DFT results

Rb₃CrF₆ (space group Fm3̄m)
functional: r2SCAN+U shifted to the HSE06 gap
direct absorption edge (α = 10 μm⁻¹): 8.87 eV
α_direct at λ = 589 nm: 0.00 per μm
limiting efficiency of a 0.5-micrometre-thick solar cell based on the direct absorption spectrum: 0.0 %

RbKTe (space group F4̄3m)
functional: r2SCAN+rVV10 shifted to the HSE06 gap
direct absorption edge (α = 10 μm⁻¹): 3.61 eV
α_direct at λ = 589 nm: 0.00 per μm
limiting efficiency of a 0.5-micrometre-thick solar cell based on the direct absorption spectrum: 4.5 %